cubic Mg$_2$Y$_6$N in Fm$\bar{3}$m, (001) plane strained biaxially by -1.6% | HSE06 | calculated band gap: 0.0 eV
orthorhombic CSe$_2$ in Pbcn, at 2 GPa | LDA | calculated band gap: 1.2 eV
rhombohedral Pt$_3$Ag$_5$ in R$\bar{3}$m | WC | calculated band gap: 0.0 eV
orthorhombic Ga$_2$TaSbO$_8$ in Cmmm, at 12 GPa | HSE06 | calculated band gap: 3.7 eV
cyclododecasulfur (S) | HSE06+D3(BJ) | calculated band gap: 3.2 eV [expt.: S (orthorhombic, Fddd): band gap 2.6 eV]
triclinic Rb$_2$BaZn$_2$S$_4$ in P$\bar{1}$, ordered P$\bar{1}$ structure with 50% unlike-atom pairs | HSE06 | calculated band gap: 3.0 eV
tetragonal MnPd$_3$Zn$_4$ in P4/mmm, +2% biaxial strain in (001), no Poisson relaxation | r2SCAN | calculated band gap: 0.0 eV
tetragonal MnFe$_2$Ni in P4/mmm, (001) plane strained biaxially by +1.6% | PBEsol (remark: doubtful) | calculated band gap: 0.0 eV
rhombohedral IrS$_2$ in R$\bar{3}$m | HSE06+D3(BJ) | calculated band gap: 0.0 eV [expt.: IrS2 (orthorhombic, Pnma): optical gap 0.9 eV (polycrystal, p-type)]
orthorhombic SrYMg$_4$Pt$_2$ in Amm2, ε_[100] = -1%, uniaxial | PBEsol | calculated band gap: 0.0 eV
monoclinic Ga$_4$Se$_3$S in Cm, ordered Cm structure with 44% unlike-atom pairs | DD-r2SCANH | calculated band gap: 2.4 eV
tetragonal CaAl$_2$Te$_4$ in I422, (110) plane strained biaxially by +2% | HSE06 | calculated band gap: 2.0 eV